Rh2TaGa intermetallic in I4/mmm, No. 139; DFT (r2SCAN); compression modulus 243 GPa
NbPSe in Immm, No. 71; DFT (r2SCAN); compression modulus 133 GPa
LaAg3Sn2 intermetallic in C2/m, No. 12; r²SCAN+rVV10; compression modulus 75 GPa
Sr4Cu2O7 in P21/c; r²SCAN+U; compression modulus 105 GPa
ZnC2O4 (zinc oxalate) in P2_1/c, No. 14; DFT (r2SCAN); compression modulus 55 GPa
Cd2CoTeO6 in P2_1/c, No. 14; r²SCAN+U; compression modulus 161 GPa
Y2CoSn6 intermetallic in Cmmm, No. 65; DFT (r2SCAN); compression modulus 70 GPa
sodium aluminum antimonide Na7Al2Sb5 in P2_1/m, No. 11; r²SCAN+rVV10; compression modulus 30 GPa
Cd12Zn4Se15S in R3m; r²SCAN+rVV10; compression modulus 58 GPa
yttrium zinc carbide Y3ZnC3 in Pmma, No. 51; r²SCAN+D4; compression modulus 83 GPa
zirconium lead germanide Zr5Pb3Ge in P6_3/mcm, No. 193; DFT (r2SCAN); compression modulus 109 GPa
ZrNbSb in I4/mmm; DFT (r2SCAN); compression modulus 133 GPa
NdAuIn intermetallic in P-62m, No. 189; DFT (r2SCAN); compression modulus 86 GPa
lead rhodium telluride Pb15RhTe24 in P1, No. 1; r²SCAN+rVV10; compression modulus 25 GPa
TiGe64 in P-43m; DFT (r2SCAN); compression modulus 66 GPa
Heusler Co2MnSi; DFT (r2SCAN); compression modulus 238 GPa